DFT results

Task: estimate the r²SCAN+rVV10 result for Ag5TlSe [No. 129].
Answer: formation energy -0.11 eV/atom

Q: What does r²SCAN+rVV10 give for Tl4In8Sn3Te19 [No. 5]?
A: The formation energy is -0.35 eV/atom.

Task: estimate the r²SCAN+rVV10 result for MgAl8NO13F3 [No. 2].
Answer: formation energy -3.04 eV/atom

Q: What does DFT-HSE06 give for Pb4CuSe4Br [No. 156]?
A: The formation energy is -0.58 eV/atom.

Task: estimate the DFT-r2SCAN result for Cu7Ag [No. 225].
Answer: formation energy 0.07 eV/atom

Task: estimate the DFT-r2SCAN result for CaNd3Sc4Te8 [No. 186].
Answer: formation energy -1.51 eV/atom

Task: estimate the DFT-r2SCAN result for Mg10Ti4TaCO9N5 [No. 156].
Answer: formation energy -2.43 eV/atom

Task: estimate the r²SCAN+rVV10 result for MgSc2S4 [Fd-3m].
Answer: formation energy -2.07 eV/atom